compound  symmetry  system  theory  remark  result
ScWSi  Pnma  -  r2SCAN  -  ε_2 at 3 eV excluding the intraband (Drude) term 16; ε_2 at 5 eV excluding the intraband (Drude) term 9.6
Sc2NiIrIn4  Amm2, No. 38  -  r2SCAN  -  average Bader charge of Sc 1.56 e; average Bader charge of Ni -0.99 e; average Bader charge of Ir -1.80 e; average Bader charge of In -0.08 e
Na3U2VS6  C2/m, No. 12  -  r2SCAN  -  magnitude of m_s(U) with SOC 2.11 Bohr magnetons; magnitude of m_s(V) with SOC 2.39 Bohr magnetons
Sr4Fe3IrO12  P4/m, No. 83  193Ir Mössbauer resonance  r2SCAN  -  iridium isomer shift referenced to metallic iridium 0.77 mm/s
Mg2Pt5ZnSi2  P4/mbm, No. 127  -  r2SCAN  -  nearest-neighbour Pt–Si distance 2.42 Å; nearest-neighbour Mg–Si distance 2.62 Å; nearest-neighbour Pt–Zn distance 2.68 Å
Rb3Na2IrO6  C2/m, No. 12  -  r2SCAN  -  spontaneous magnetization 0.12 T; spin polarization at E_F 100 %
LiPbVO4  P21/m  -  HSE06  -  calculated minimum vertical gap between the valence and conduction bands 4.47 eV; bandgap calculated with spin–orbit coupling (SOC) 4.14 eV; calculated smallest direct gap including spin–orbit coupling (SOC) 4.26 eV
AcScO3  Imma, No. 74  -  r2SCAN  -  E(VB) − E(VB−1) 0.07 eV
Ca4PdAl3  Pmm2, No. 25  -  r2SCAN  -  volume 27 Å³ per atom
NiPd14Pt  Amm2  -  r2SCAN  -  average Bader charge of Ni 0.49 e; average Bader charge of Pd -0.01 e; average Bader charge of Pt -0.31 e
TiMnRuSb  F-43m, No. 216  -  r2SCAN shifted to the HSE06 gap  -  static index of refraction (electronic only) 4.39; clamped-ion dielectric permittivity ε(∞) 19.3; index of refraction n for 589 nm light 5.45; direct absorption onset at α = 1 μm⁻¹ 1.98 eV; calculated onset–gap separation (E_onset − E_gap) 0.81 eV; direct absorption onset at α = 10 μm⁻¹ 2.42 eV
Ag4Te  I4/m, No. 87  -  r2SCAN  -  average Bader charge of Ag 0.07 e; average Bader charge of Te -0.30 e
Na2Fe(HPO3)2  Pnma  -  r2SCAN+U  -  largest sphere-integrated spin magnetic moment 3.50 Bohr magnetons; ΔE (lowest non-altermagnetic order minus lowest altermagnetic order) -2.9 meV per magnetic atom
ordered In0.1875Ga0.8125  Pmm2, No. 25  -  r2SCAN  -  per-atom electron population of the occupied In(5s) states 1.2; indium 5s band centre (filled states only, Fermi level at zero) -4.62 eV; per-atom electron population of the occupied In(5p) states 1.6; indium 5p band centre (filled states only, Fermi level at zero) -4.09 eV; per-atom electron population of the occupied Ga(4s) states 1.2; gallium 4s band centre (filled states only, Fermi level at zero) -5.63 eV
Ba3YRhO6  R-3c, No. 167  -  r2SCAN  -  C11 173 GPa; C12 77.2 GPa; C13 63.4 GPa; C33 236 GPa; C44 52.5 GPa; C14 6.0 GPa
La2Ni2AsP  P-6m2, No. 187  -  r2SCAN  -  modulus of the arsenic nuclear quadrupole coupling e²Qq/h 25.5 MHz; highest zero-field quadrupole resonance frequency of the As nuclei 12.8 MHz; principal component of the electric field gradient at the phosphorus site -2.57 ×10²¹ V/m²; P-site field-gradient asymmetry parameter 0.00
Tl3CeAc2Te6  C2/m, No. 12  -  r2SCAN+rVV10  -  energy separation between the spin-up and spin-down valence band maxima 0.05 eV; opposite-spin CBM relative to the overall CBM 0.33 eV
Ti3Ni  Pm-3n, No. 223  -  r2SCAN  -  C11 231 GPa; C12 93.0 GPa; C44 26.6 GPa
NiAuAl4  P4/mmm, No. 123  -  r2SCAN  -  C11 180 GPa; C12 76.9 GPa; C13 95.5 GPa; C33 170 GPa; C44 64.2 GPa; C66 54.9 GPa
Na2CeUTe4  P2/m  -  r2SCAN+rVV10  -  nearest-neighbour U–Te distance 3.17 Å; nearest-neighbour Ce–Te distance 3.19 Å; nearest-neighbour Na–Te distance 3.23 Å
YMg2GeN  P4/mmm  -  r2SCAN  -  electronic DOS at the Fermi energy 0.033 per eV per atom
Ce4CI2Br3  C2/m, No. 12  -  r2SCAN+U  One compound that might be among its lowest competing phases, Ce10C4I15 (structure by analogy, space group P-1, with 29 atoms in its primitive cell), went uncalculated, so the energy above the hull may be too low  formation energy relative to the convex hull 2 meV atom⁻¹
Co4NiIr3  C2/m, No. 12  -  r2SCAN  -  mean Co Bader volume 9.9 Å^3; mean Ni Bader volume 10.6 Å^3; mean Ir Bader volume 16.4 Å^3
Mn2ZnN  Cmcm, No. 63  -  r2SCAN  -  modulus of the nitrogen nuclear quadrupole coupling e²Qq/h 0.366 MHz; highest zero-field quadrupole resonance frequency of the N nuclei 0.309 MHz